Calculated properties

At the WC level, LaZn [Pm-3m] shows a mean density of states in a window of roughly ±0.2 eV centred on EF of 1.006 states/eV per atom and an average Fermi velocity of 4.424 10⁵ m/s.

At the LAK level, LiIrAl2 [Fm-3m] (lattice fixed to that of LiIrGa2) shows a mean density of states in a window of roughly ±0.2 eV centred on EF of 0.372 states/eV per atom and an average Fermi velocity of 8.149 10⁵ m/s.

According to r2SCAN, δ-Al3Ni2 has a mean density of states in a window of roughly ±0.2 eV centred on EF of 0.236 states/eV per atom, a Drude plasma energy ħω_p averaged over directions of 5.381 eV, a Drude plasma frequency for light polarized in the basal plane of 5.785 eV, an unscreened plasma frequency along c of 4.465 eV, a ⟨ρλ⟩ (orientational average) of 14.27 10⁻¹⁶ Ω m² and a ρλ perpendicular to the c-axis of 12.30 10⁻¹⁶ Ω m².

According to rev-vdW-DF2, NbW2 [I4/mmm] has a mean density of states in a window of roughly ±0.2 eV centred on EF of 0.404 states/eV per atom and an average Fermi velocity of 8.193 10⁵ m/s.

According to r2SCAN, CsCl-type YZn has a mean density of states in a window of roughly ±0.2 eV centred on EF of 0.919 states/eV per atom, an average Fermi velocity of 3.780 10⁵ m/s, a Drude plasma energy ħω_p averaged over directions of 4.528 eV and a ⟨ρλ⟩ (orientational average) of 11.05 10⁻¹⁶ Ω m².

At the WC+SOC level, face-centered cubic rhodium shows a mean density of states in a window of roughly ±0.2 eV centred on EF of 1.276 states/eV per atom and an average Fermi velocity of 6.068 10⁵ m/s.

According to LDA, Heusler LiNi2Sn has a mean density of states in a window of roughly ±0.2 eV centred on EF of 0.584 states/eV per atom and an average Fermi velocity of 5.530 10⁵ m/s.

At the PBE level, B2 ScAg (+3% strain along the [001] axis, no transverse cell relaxation) shows a mean density of states in a window of roughly ±0.2 eV centred on EF of 0.893 states/eV per atom, an average Fermi velocity of 4.169 10⁵ m/s, a Drude plasma energy ħω_p averaged over directions of 4.711 eV, a Drude plasma frequency for light polarized in the basal plane of 4.676 eV, an unscreened plasma frequency along c of 4.781 eV and a ⟨ρλ⟩ (orientational average) of 10.89 10⁻¹⁶ Ω m².